Computed values

Formula & Space group & System & Theory & Remark & top zone-centre optical mode [cm-1] \\
\hline
InAl$_{2}$NP$_{2}$ & Imm2, #44 & at a pressure of 4 GPa & r²SCAN & without LO-TO splitting & 752 \\